{"compound": "monoclinic CoAu2AgSn4", "space_group": "P2/m", "method": "DFT-PBE", "density of states within about 0.2 eV of the Fermi energy [states/eV per atom]": 0.526, "spin polarization near E_F [%]": -13.41, "largest local spin magnetic moment μ_spin [μB]": 0.580}
{"compound": "HfSi5N8", "space_group": "Pm", "system": "+3.6% biaxial strain in the (001) plane", "method": "GFN1-xTB (tight binding)", "volume [Å^3/atom]": 12}